Calculations on tetragonal AlTa₂W (P4₂/mmc) with r2SCAN-L yield a density of states N(E) averaged over approximately EF ± 0.2 eV of 1.218 states/eV per atom.
Calculations on tetragonal ZnPd₂V (P4/mmm) with PET-OMAD-S (machine-learned potential) yield an elastic stiffness c44 of 103.6 GPa, a Poisson's ratio (Hill) of 0.317, a longitudinal sound velocity vl (polycrystalline) of 5.285 km/s, an aggregate shear-wave velocity VS of 2.738 km/s and a θD from the mean sound velocity of 381.4 K.
Calculations on Ti2InB6 (R-3m) with LDA yield a density of states N(E) averaged over approximately EF ± 0.2 eV of 0.211 states/eV per atom.
Calculations on cubic InZnSc₂ (Fm3̄m) with PBEsol yield a density of states N(E) averaged over approximately EF ± 0.2 eV of 0.791 states/eV per atom and a Fermi-surface average of vF of 2.634 10⁵ m/s.
Calculations on tetragonal Pb₃AuBa (I4mm) (on the lattice of BaAuIn3) with r2SCAN+SOC yield a density of states N(E) averaged over approximately EF ± 0.2 eV of 0.390 states/eV per atom.
With rVV10, we obtain for YbCd2Sb2 (P-3m1) a volume of 29.7 Å3/atom.
With MS-PBEl, we obtain for tetragonal In₂Zn₂NiPdTi₂ (P4̄m2) a volume of 15.8 Å3/atom.
Calculations on HfVCN (Pmn21) with PET-MAD-S 1.6 (machine-learned potential) yield a lowest optical phonon frequency at Γ (imaginary shown as negative) of 86.62 cm^-1.